## Pt₂S₃Se, Te(S) (site 1 of 3) in a sheet, 5.56% Te
HLE17 results
remark: doubtful
VBM depth below vacuum: 7.34 eV

## (001) Br₂CdCl₂Rb₂ surface (I4/mmm), 8.4 Å film
HSE06 results
VBM depth below vacuum: 6.62 eV

## BrLuO (R-3m), nanosheet, 1 layer
optB88-vdW results
VBM depth below vacuum: 7.41 eV

## HfSe₄Sn (P2₁/m), nanosheet, 2 layers
HSE06+D3 results
VBM depth below vacuum: 6.37 eV

## (10-10) MgPb₃S₂Se₂ surface (R-3m), 5.9 Å film
r2SCAN+rVV10 results
VBM depth below vacuum: 5.00 eV

## (10-10) In₂S surface (P31m), 11.4 Å film
r2SCAN results
VBM depth below vacuum: 4.32 eV

## Bi2Sb4S4Te5, Ge substituting for Bi (next to 2 S and 4 Te) in a sheet, 1 in 4
HISS results
remark: doubtful
VBM depth below vacuum: 5.57 eV

## CdCl2-type Cl₂Co (R-3m), nanosheet, 2 layers
HSE06 results
VBM depth below vacuum: 8.13 eV

## (001) Ba₂N₃Nb surface (C2/c), 19.7 Å film
PBEsol results
VBM depth below vacuum: 3.71 eV

## (10-10) As₅Ga₆Sb surface (P31m), 12.1 Å film
r2SCAN results
VBM depth below vacuum: 5.14 eV

## (10-11) BKS₂ surface (R-3c), 10.7 Å film
PBEsol results
VBM depth below vacuum: 5.19 eV

## (001) Cl₆K₂Pu surface (C2/m), 12.0 Å film
HSE06 results
remark: doubtful: the cells may differ in a second way, such as a distortion that only some of them made, so their differences needn't come from the stated change
VBM depth below vacuum: 7.88 eV

## S₆Se₄Sn₅, N(S) (site 2 of 3) in a sheet, 1 in 12
r2SCAN results
remark: doubtful
VBM depth below vacuum: 6.42 eV

## (101) BrK₃O surface (P4/mbm), 10.6 Å film
PBEsol results
VBM depth below vacuum: 1.70 eV

## (101) Br₄Cl₂Cs₂Po surface (I4/mmm), 18.8 Å film
r2SCAN+SOC results
VBM depth below vacuum: 6.53 eV

## GeBi2Se4 (R3m), sheet, 1 layer
TASK results
remark: doubtful
VBM depth below vacuum: 4.80 eV

## (010) Ag₂CdSSe₃Si surface (Cm), 4.1 Å film
HISS results
VBM depth below vacuum: 6.33 eV

## (100) MgO₂Zn surface (P-4m2), 14.6 Å film
PBEsol results
VBM depth below vacuum: 5.62 eV

## (001) SSn surface (P4/nmm), 11.8 Å film
HISS results
VBM depth below vacuum: 4.85 eV
measured: SSn (Pnma): ionisation energy 4.71 eV (single crystal, 300 K, XPS)

## Bi₂Se₂Te, nanosheet
r2SCAN results
remark: doubtful
VBM depth below vacuum: 5.69 eV

## (010) CdCsF₅K₂ surface (Immm), 9.6 Å film
HSE06 results
VBM depth below vacuum: 7.76 eV

## (001) Sc₂Se₃ surface (Fddd), 22.8 Å film
PBEsol results
VBM depth below vacuum: 5.12 eV

## (110) AcHO surface (F-43m), 6.2 Å film
HSE06 results
VBM depth below vacuum: 4.66 eV

## (010) AgGaSTe surface (Cc), 12.7 Å film
PBEsol results
VBM depth below vacuum: 5.42 eV

## (11-20) Ag₂KRbTe₂ surface (P-3m1), 7.1 Å film
r2SCAN results
VBM depth below vacuum: 4.59 eV

## (100) Ac₂H₄S₂Sr surface (I4/mmm), 8.3 Å film
HSEsol results
VBM depth below vacuum: 4.56 eV

## (100) Hg₂SeTe surface (P-4m2), 11.2 Å film
r2SCAN results
VBM depth below vacuum: 5.18 eV

## (110) FLaO₄Te surface (C2/m), 11.8 Å film
HISS results
VBM depth below vacuum: 10.82 eV

## (11-20) Cd₂Mg₂S₃Te surface (P3m1), 4.2 Å film
sX-LDA results
VBM depth below vacuum: 6.62 eV

## (100) AlIn₄Sb₅ surface (I-4m2), 4.6 Å film
r2SCAN results
VBM depth below vacuum: 5.04 eV

## Ca2MgS3 (Immm), (100) surface, 11.6 Å film
PBEsol results
VBM depth below vacuum: 4.59 eV

## (100) Br₂CsF₂Rb surface (I4mm), 8.3 Å film
HSE06 results
VBM depth below vacuum: 5.48 eV